DFT results

We ran HSE06 on CrS in P63/mmc (remark: not the ground state) and found that its theoretical bandgap energy is 0.00 eV. When Zr2InGe in P4/mmm, tetragonal (on the lattice of Ti2InGe) is calculated with r2SCAN, the spectral reflectance at 589 nm is 63.19 %, the index of refraction n for 589 nm light is 2.966, the extinction coefficient at 589 nm is 4.062, the index of refraction n for 193 nm light is 1.898 and the extinction coefficient at 193 nm is 2.700. When Pt3Sn in Fm-3m is calculated with LDA, the E_f is -0.24 eV per atom. Experimentally, Pt3Sn (phase not stated) has a formation enthalpy of -200 kJ/mol. We ran r2SCAN+rVV10 on SnHg2Zn2Se5 in R3m, rhombohedral and found that its E_f is -0.40 eV per atom. When RuIr2Ge in Fm-3m, cubic is calculated with PBEsol+SOC, the density of electronic states g(E) within roughly 0.2 eV on either side of the Fermi level is 1.638 states/eV per atom, the maximum local spin moment is 0.732 μ_B and the max. abs. orbital moment on a single atom is 0.068 μ_B. We ran HSEsol on BaNiPdP4 in I-4m2 (-1% uniaxial strain along [100]) and found that its theoretical bandgap energy is 0.00 eV. When V8Ni in I4/mmm, tetragonal is calculated with BLYP, the density of electronic states g(E) within roughly 0.2 eV on either side of the Fermi level is 1.062 states/eV per atom. We ran evGW0@r2SCAN on ScGe2SbTe5 in P3m1, trigonal and found that its theoretical bandgap energy is 0.59 eV. We ran RPA@PBEsol on FeNi2 in P-3m1 (remark: doubtful: it includes the strain energy of another functional's geometry) and found that its E_f is -0.01 eV per atom. When ordered BaAl0.5Ga0.5SnH in P3m1, trigonal (+2.25% uniaxial strain along [0001]) is calculated with HSE06, the theoretical minimum vertical band gap is 1.026 eV. We ran r2SCAN on Sr2RuMnO6 in I4/m, tetragonal (remark: not the ground state; doubtful: the run may have ended in a false, metastable or unconverged electronic or spin state) and found that its unit cell dimension a is 5.441 angstrom, its lattice parameter c is 7.840 angstrom, its calculated density is 6.114 g cm⁻³ and its mean distance to the closest neighbouring atom is 2.049 angstrom. When BaCa2Pb in Cmcm, orthorhombic is calculated with PBEsol, the lowest Γ-point phonon frequency excluding acoustic modes (imaginary reported as negative) is 47.35 1/cm. We ran LDA on HfZrSn2O8 in Pm (remark: doubtful: it includes the strain energy of another functional's geometry) and found that its E_f is -2.87 eV per atom. When LiBi4Nb3O14 in C2/c, monoclinic is calculated with OFR2 (remark: doubtful: it includes the strain energy of another functional's geometry), the E_f is -2.12 eV per atom. When RbBrI6 in R-3m, rhombohedral is calculated with DD-RSH-CAM, the theoretical bandgap energy is 2.17 eV. When MnNi6Zn in P4/mmm, tetragonal is calculated with SevenNet-l3i5 (machine-learned potential), the elastic constant C44 is 105.3 GPa, the ν (Hill average) is 0.285, the longitudinal wave speed c_L in a polycrystal is 5.143 km s⁻¹, the polycrystalline transverse sound velocity is 2.822 km s⁻¹ and the Debye temperature derived from elastic moduli is 419.1 K.